Calculated properties

Formula	Space group	Method	Atomic volume [Å³/atom]
Cd1 Hg1 S1 Te1	#160	PET-OMAD-S (machine-learned potential)	29.6